Computed values

Calculations on Ga2AsBr (No. 31) with rev-vdW-DF2 yield an E<sub>f</sub> of -0.33 eV/atom.
Calculations on a sheet of MoTe2 with DFT (PBE) yield an electron work function of 4.55 eV.
With DFT (PBE), we obtain for the (11-20) surface of Si2CGe (R3m) (5.1 Å film) an average DOS within approximately ±0.2 eV of the Fermi level of 0.330 states/eV per atom.
Experiment gives In2O3 (Ia-3) an ionisation energy of 8.15 eV. With PBE0@PBE, we obtain for the (010) surface of In2O3 (Pbcn) (5.5 Å film) an ionization energy of 7.95 eV.
Calculations on the (110) face of tetragonal SiS<sub>2</sub> (14.0 Å film) with DFT (PBE) yield a calculated lowest direct bandgap of 2.515 eV.
With DFT (PBE), we obtain for the (110) face of Ru<sub>2</sub>VTa (P4/mmm, no. 123) (6.2 Å film) an average DOS within approximately ±0.2 eV of the Fermi level of 1.017 states/eV per atom.
With r2SCAN meta-GGA, we obtain for a neutral vacant tin site (site 2 of 2) in SnC (P6<sub>3</sub>mc, no. 186) (32-atom cell, Sn-rich) (remark: doubtful: it includes the strain energy of another functional's geometry) an energy of formation of 6.15 eV.
Calculations on a sheet of Sn2Pt2S3Se5 (Pm) (2 layers) with DFT-LDA (remark: doubtful) yield an ionization energy of 5.89 eV.
With rSCAN, we obtain for a thin film exposing the (110) face of GaSb (about 13 Å thick, with As for the outermost Sb) an ionization energy of 4.88 eV.
With DFT (PBE), we obtain for the (010) face of α-PbO2-type SnO<sub>2</sub> (Pbcn, no. 60) (11.7 Å film) a nearest-neighbor distance averaged over all atoms of 2.031 Å, a z<sub>max</sub> − z<sub>min</sub> of the slab's atomic positions of 10.51 Å and a shortest interatomic contact of 1.997 Å.
With DFT-LDA, we obtain for the (010) surface of SiGe (Pmm2) (5.9 Å film, hydrogen-capped) a surface formation energy with respect to the bulk and H<sub>2</sub> molecules of 0.059 J/m².
With DFT (PBE), we obtain for Ir<sub>3</sub>RuO<sub>8</sub> (C2/m, no. 12) an average DOS within approximately ±0.4 eV of the Fermi level of 0.483 states/eV per atom.
Measurements on BN (cubic, F-43m) find an electron affinity of -0.3 eV. With DFT (PBE), we obtain for a 2D sheet of BN (Fmm2, no. 42) (4 layers) an EA of 1.97 eV.
With DFT (PBE), we obtain for the (11-20) face of ordered Ga<sub>0.25</sub>Al<sub>0.75</sub>N (P3m1, no. 156) (4.7 Å film) an EA of 3.66 eV.
In the lab, SiO2 (amorphous) shows an electron affinity of 0.9 eV (298 K). Calculations on the (001) face of α-cristobalite SiO<sub>2</sub> (5.1 Å film) with DFT-LDA yield an EA of 4.53 eV.
With DFT (PBE), we obtain for the (010) surface of Pd2GeSi (Pmc21) (12.6 Å film) (remark: doubtful) an average DOS within approximately ±0.2 eV of the Fermi level of 0.388 states/eV per atom.
With DFT (PBEsol), we obtain for the neutral lithium self-interstitial in ordered LiTa<sub>0.5</sub>Nb<sub>0.5</sub>O<sub>3</sub> (R3, no. 146) (40-atom cell) a maximum host-atom displacement of 0.437 Å.
Calculations on Ta<sub>2</sub>LuLaO<sub>8</sub> (P2, no. 3) with MACE-MPA-0 (machine-learned potential) yield a highest Gamma-point phonon wavenumber of the calculated cell of 772.1 cm⁻¹ and an energy relative to the composition-weighted average of LuTaO<sub>4</sub> and LaTaO<sub>4</sub> in their P2/c forms of 26.92 meV/atom.
Calculations on ordered Sn<sub>0.25</sub>Ge<sub>0.25</sub>Si<sub>0.5</sub>O<sub>2</sub> (C2, no. 5) with PBE+D3(BJ) yield a m<sub>e</sub>* of 0.61 m₀.
Calculations on the (100) face of NiCoHfSi<sub>2</sub> (I-4m2, no. 119) (5.5 Å film) with PET-OMat-S (machine-learned potential) yield a specific surface energy of 2.23 J/m².
Calculations on ordered Cd<sub>0.5</sub>Zn<sub>0.5</sub>O (Pmc2<sub>1</sub>, no. 26) with DFT-LDA (remark: doubtful: the gap is so narrow that the bands may be crossed or inverted) yield a calculated bandgap of 0.13 eV.
With DFT (PBEsol), we obtain for the (001) face of rock-salt InP (5.5 Å film) an average DOS within approximately ±0.2 eV of the Fermi level of 0.651 states/eV per atom.
Measurements on TeO3 (amorphous) find a density of 5075 kg/m³. With PBE+D3(BJ), we obtain for TeO<sub>3</sub> (C2/m, no. 12) an a-axis length of 5.220 Å, a b of 9.033 Å, a cell parameter along the c axis of 5.082 Å, a mass per unit volume of 5.163 g/cc, a nearest-neighbor distance averaged over all atoms of 1.971 Å and a lattice angle β of the conventional cell of 109.5 degrees.
Calculations on a mercury substitutional on aluminum (site 1 of 2) in AlGa<sub>2</sub>Sb<sub>3</sub> (P3m1, no. 156) (1 in 6) with rSCAN (remark: doubtful: it includes the strain energy of another functional's geometry) yield a substitution energy of 1.11 eV.
Calculations on SnSiO4 (Pc) with DFT (PBEsol) (remark: doubtful) yield a hole effective mass (harmonic mean over directions) of 4.913 m₀.
Calculations on the neutral nitrogen self-interstitial in Ga<sub>2</sub>NP (R3m, no. 160) (28-atom cell, from the pure elements) with DFT (PBEsol) yield an energy of formation of 2.02 eV.
With DFT (PBE), we obtain for an indium substitutional on bismuth (site 1 of 2) in BiPtSb (R3, no. 146) (25% In) an average DOS within approximately ±0.4 eV of the Fermi level of 0.448 states/eV per atom.
With DFT-LDA, we obtain for β-Ge<sub>3</sub>N<sub>4</sub> (P6<sub>3</sub>/m, no. 176) a volume of 12.3 Å3/atom.
With r2SCAN meta-GGA, we obtain for the (100) surface of D023 ZrAl3 (I4/mmm) (6.0 Å film) (remark: doubtful: it includes the strain energy of another functional's geometry) a specific surface energy of 1.83 J/m².
With RPBE, we obtain for the (100) face of MnP (Pnma, no. 62) (5.1 Å film) an average DOS within approximately ±0.2 eV of the Fermi level of 0.687 states/eV per atom, a spin polarization P close to the Fermi level of -27.24 % and a maximum local spin moment of 2.341 μB.
With LAK, we obtain for a neutral Se vacancy (site 1 of 3) in WMoSSe3 (P3m1) (24-atom cell, from the pure elements) (remark: doubtful: it includes the strain energy of another functional's geometry) an energy of formation of 2.29 eV.
Calculations on the (010) face of marcasite-type FeP<sub>2</sub> (8.5 Å film) with r²SCAN+rVV10 (remark: doubtful) yield an electron work function of 5.36 eV.